Simulation summary

CdZn5S6 (No. 157) was studied in PET-OMat-S (machine-learned potential), where its CdS–ZnS mixing energy (P63mc endmembers as reference) equals 6.536 meV per atom.